Computed values

HSE06 gives GaAsO4 (C2221, No. 20) a calculated min. direct gap of 5.50 eV, a calculated band gap in the presence of spin-orbit coupling of 5.50 eV, a volumetric mass density of 3.64 g/cm^3 and an energy above the lowest-energy combination of other phases of -83 meV/atom. Experiment gives GaAsO4 (hexagonal, P3121) a density of 4.2 g/cm³.
HSE06 gives K2CdGeTe4 (I-42m) a calculated min. direct gap of 1.41 eV and a calculated band gap in the presence of spin-orbit coupling of 1.08 eV.
HSE06 predicts that CuCd2InS4 (I-4, No. 82) has a calculated min. direct gap of 1.50 eV and a volumetric mass density of 4.70 g/cm^3.
HSE06 gives Mg2GaSbN4 (Pmn21, No. 31) a calculated min. direct gap of 2.70 eV and a volumetric mass density of 4.81 g/cm^3.